First-principles data

N2O* on PF3-precovered Ru(0001), 2.9 PF3 nm⁻², 1.02 nm² of surface per periodic cell by rev-vdW-DF2 -> smallest bond length between N of the adsorbate and Ru of the surface 1.99 Å, smallest bond length between O of the adsorbate and Ru of the surface 2.08 Å, N-N bond length of the adsorbed species 1.38 Å, nitrogen–oxygen bond length in the adsorbate 1.38 Å